First-principles data

MoPd₃Si₅ (space group P3m1, #156) by PBEsol → electronic DOS in a window of about ±0.2 eV centered on the Fermi energy 0.465 states/eV per atom, VRH shear modulus G 20.68 GPa, E_VRH 59.31 GPa, C11 177.2 GPa, C12 129.7 GPa, C13 130.8 GPa
PtPdSi₂ (space group P2₁/m, #11), +1.2% biaxial strain in the (010) plane by r2SCAN → electronic DOS in a window of about ±0.2 eV centered on the Fermi energy 0.243 states/eV per atom, E_strain 3.013 meV atom⁻¹, average in-plane stress (σxx + σyy)/2 (tensile > 0) 2.572 GPa
V₅Se₂ (space group I4/mmm, #139) by LDA → electronic DOS in a window of about ±0.2 eV centered on the Fermi energy 1.009 states/eV per atom
EuCu₂Al₃ (space group P6/mmm, #191) by PBEsol+U (remark: doubtful) → electronic DOS in a window of about ±0.2 eV centered on the Fermi energy 0.295 states/eV per atom
CsZn4Bi2As (space group P4/mmm) by PBEsol → electronic DOS in a window of about ±0.2 eV centered on the Fermi energy 0.276 states/eV per atom
HfZrPt2Pd4 (space group P4/mmm) by TM → electronic DOS in a window of about ±0.2 eV centered on the Fermi energy 0.260 states/eV per atom
antiperovskite Sc₃InN (space group Pm3̄m, #221), +1.5% uniaxial strain along [001], other dimensions held by r2SCAN → electronic DOS in a window of about ±0.2 eV centered on the Fermi energy 0.491 states/eV per atom, E_strain 2.547 meV atom⁻¹, longitudinal stress in uniaxial tension (+) or compression (−) 3.177 GPa
cubic perovskite BaVO₃ by LAK → electronic DOS in a window of about ±0.2 eV centered on the Fermi energy 0.298 states/eV per atom, spin polarisation in the vicinity of the Fermi level 99.87 %